Calculated properties

Crystal & Symmetry & Case & Theory & Remark & E_surf with the bulk solid and H₂ molecules as reference states [J m⁻²] \\
\hline
SnGe₅(010) surface & P2₁/m & 8.2 Å film, hydrogen-capped & MS0 & doubtful: it includes the strain energy of another functional's geometry & 0.180 \\
Ge (germanium) & P4₃2₁2 & (100) facet, 14.8 Å film, hydrogen-capped & r²SCAN & - & 0.409 \\
SnGe₂(101) surface & I4₁/amd & 8.2 Å film, hydrogen-capped & N12 & doubtful: it includes the strain energy of another functional's geometry & 0.400 \\
Ge₅Si(010) surface & P2₁/m & 8.0 Å film, hydrogen-capped & SCAN & doubtful: it includes the strain energy of another functional's geometry & 0.323 \\
SiSn(001) surface & I2₁3 & 3.6 Å film, hydrogen-capped & GGA-PBEsol & - & 0.193 \\
SnGe(0001) surface & P6₃/mmc & 14.1 Å film, hydrogen-capped & optB88-vdW & doubtful: it includes the strain energy of another functional's geometry & 0.535 \\
SnGe₃(110) surface & Pmm2 & 3.5 Å film, hydrogen-capped & r²SCAN+SOC & doubtful: it includes the strain energy of another functional's geometry & 0.436 \\
GeSi₅(010) surface & P2₁/m & 5.8 Å film, hydrogen-capped & SevenNet-0 (machine-learned potential) & - & 0.028 \\